DFT results

reaction AuCl(PH3)(g) + e⁻ → AuCl⁺(g) + PH3(g) + 2e⁻ | ωB97M-V//ωB97X-D3(BJ) (remark: not checked against measurements) | thermodynamic threshold (T = 0 K): 12.54 eV
gas-phase dissociation SiMe2(tBu) → SiMe2 + tBu | B2GP-PLYP-D3(BJ)//ωB97X-D3(BJ) (remark: not checked against measurements) | bond dissociation energy (BDE) at 0 K: 2.31 eV
hydroxyl-covered α-Al2O3(0001) surface bearing 15.3 bridging OH groups nm⁻², reaction O-H* + O-InMe2* → (O)2InMe* + CH4 (later ligand exchange; following O-H* + InMe3 → O-InMe2* + CH4; the grafted In is bonded to one O and one OH of the surface), lateral cell area of 1.37 nm² | transition-state theory on RPBE//r2SCAN+rVV10 (remark: r2SCAN+rVV10 missed its lab check on barriers) | lg(k/s⁻¹) at 100 °C: -0.8 | lg(k/s⁻¹) at 200 °C: 2.1 | lg(k/s⁻¹) at 300 °C: 4.0 | lg(k/s⁻¹) at 400 °C: 5.3
monoclinic (P21/c) Hf0.5Zr0.5O2 with La on 12.5% of the cation sites and compensating vacancies on 3.12% of the O sites, clamped to the polar phase's (001) plane at -2% biaxial strain, in its own lowest orientation, one quasi-random Hf14Zr14La4O62 cell | DFT (LDA) (remark: not checked against measurements) | average low-frequency dielectric constant at constant strain: 20.1 | strain-clamped static relative permittivity normal to the film, longest cell axis out of plane and unique twofold axis in plane: 17.9 | average ion-clamped dielectric constant ε∞: 5.10 | smallest eigenvalue of the static εr tensor at zero strain change: 17.6 | middle principal static relative permittivity at fixed strain: 19.8 | largest principal static εr at constant strain: 22.9